1. Y2ThSi4 in Immm: r2SCAN spectral reflectance R(λ) at 450 nm 39 %, spectral reflectance R(λ) at 550 nm 51 %, spectral reflectance R(λ) at 633 nm 56 %, spectral reflectance R(λ) at 650 nm 57 %
2. Pd2Mg2Si3 in C2/m: r2SCAN spectral reflectance R(λ) at 450 nm 55 %, spectral reflectance R(λ) at 550 nm 54 %, spectral reflectance R(λ) at 633 nm 53 %, spectral reflectance R(λ) at 650 nm 54 %
3. Nb2N3 in Pnma: r2SCAN spectral reflectance R(λ) at 450 nm 40 %, spectral reflectance R(λ) at 550 nm 39 %, spectral reflectance R(λ) at 633 nm 38 %, spectral reflectance R(λ) at 650 nm 38 %
4. La2InSi2 in Pbam: r2SCAN spectral reflectance R(λ) at 450 nm 50 %, spectral reflectance R(λ) at 550 nm 56 %, spectral reflectance R(λ) at 633 nm 55 %, spectral reflectance R(λ) at 650 nm 55 %
5. Sn2Ni2Sr in P4/nmm: r2SCAN spectral reflectance R(λ) at 450 nm 41 %, spectral reflectance R(λ) at 550 nm 47 %, spectral reflectance R(λ) at 633 nm 59 %, spectral reflectance R(λ) at 650 nm 60 %
6. Hf2Pt3Zn2 in C2/m: r2SCAN spectral reflectance R(λ) at 450 nm 41 %, spectral reflectance R(λ) at 550 nm 50 %, spectral reflectance R(λ) at 633 nm 52 %, spectral reflectance R(λ) at 650 nm 52 %
7. Fe4CoGa in P4/mmm: r2SCAN spectral reflectance R(λ) at 450 nm 51 %, spectral reflectance R(λ) at 550 nm 55 %, spectral reflectance R(λ) at 633 nm 55 %, spectral reflectance R(λ) at 650 nm 55 %
8. In2CuMg8 in Immm: r2SCAN spectral reflectance R(λ) at 450 nm 81 %, spectral reflectance R(λ) at 550 nm 79 %, spectral reflectance R(λ) at 633 nm 78 %, spectral reflectance R(λ) at 650 nm 77 %